{"compound": "tetragonal Pr2FeAl4Si2", "space_group": "I4/mmm", "method": "r²SCAN", "remark": "4f moments left out", "largest atomic moment [μB]": 1.49, "magnetisation [T]": 0.00, "size of the spin polarisation at Fermi level [%]": 0.0, "lead of parallel spins over the best other order [meV per magnetic atom]": -77}
{"compound": "AlSi5As8", "space_group": "P-42m", "system": "(001) surface", "method": "r²SCAN", "surface energy [J/m2]": 0.5}
{"compound": "tetragonal Ca2CuNiN2", "space_group": "P4_2/mnm", "method": "r²SCAN", "density [g/cm³]": 4.28, "energy above competing phases [meV/atom]": 24, "cohesive energy [eV/atom]": 4.40, "states at Fermi level [per eV per atom]": 0.29}
{"compound": "tetragonal Cs2GaF5", "space_group": "P4/mmm", "method": "NEVPT2", "energy of Cr³⁺'s ⁴T2 band [eV]": 1.88, "energy of Cr³⁺'s ⁴T1(F) band [eV]": 2.96}